Simulation summary

According to r2SCAN meta-GGA, a Ga atom (bonded to 4 O; 3.92 Å from the defect) at an O vacancy holding two H (charge 0; as two H on metals; the missing O was bonded to 2 Ga and 1 Zn; nearest metals Ga at 1.9 Å, Zn at 2.1 Å, Ga at 2.5 Å, Ga at 3.1 Å and Zn at 3.4 Å) in InGaZnO₄ in the amorphous phase (remark: such values missed their lab check; a learned potential made the glass) has a ⁷¹Ga quadrupolar coupling constant C_Q of -10.1 MHz and an asymmetry parameter η of the electric field gradient tensor of 0.18.